First-principles data

At the r2SCAN+U level, Ca2Co3O8 in P-1 (at 600 K) shows a cubic forces at classical thermal displacements percent of harmonic of 20, a four phonon percent of heat carrying phonons scattering of 6 and a tunnelling percent of conductivity of 6.

At the r2SCAN level, Na6WO6 in #148 (at 600 kelvin) shows a cubic forces at classical thermal displacements percent of harmonic of 28, a four phonon percent of heat carrying phonons scattering of 14 and a tunnelling percent of conductivity of 27.

At the r2SCAN+U level, Mg30NiFeO32 in #123 (at 300 kelvin) shows a cubic forces at classical thermal displacements percent of harmonic of 12 and a four phonon percent of heat carrying phonons scattering of 3.

According to r2SCAN, CaBi2PdO6 in #146 (at 300 kelvin) has a cubic forces at classical thermal displacements percent of harmonic of 16, a four phonon percent of heat carrying phonons scattering of 16 and a tunnelling percent of conductivity of 25.